Simulation summary

Na2LaBiTe2S2 (P2/m)
functional: MS2
remark: doubtful: the cell and its end members may not have kept one structure
energy of mixing from Na2LaBiTe4 and Na2LaBiS4 in the P2/m structure: 27.58 meV/atom